Simulation summary

## the reaction Rh(CH3C(O)CHC(CH2)O)(cod)* → Rh(cod)* + CH3C(O)CHC(CH2)O* on Rh(211), cod: 1,5-cyclooctadiene
rev-vdW-DF2 results
length of the breaking Rh-O bond in the transition state: 2.35 Å
rigid-slab imaginary frequency at the first-order saddle point, given as a positive number: 49 cm^-1
net Bader charge of the adsorbate at the transition state: -0.50 e
ΔE_ZPE‡ for the forward reaction: -0.04 eV